Ge(111) with one H bonded to every outermost Ge atom, etch step (*Ge)GeBr3 + Br(g) → *Ge• + GeBr4(g) (Br• breaking the last Ge-Ge back bond; once the site has reacted with 2 HBr), surface unit cell of 1.25 nm²
functional: r2SCAN+rVV10
remark: its electronic state is in doubt
interatomic Ge-Br distance in the activated complex (bond made by the reaction): 3.02 Å
Ge–Ge distance at the saddle point, bond broken by the reaction: 2.64 Å
lower bound on the magnitude of the transition-state imaginary frequency: 132 1/cm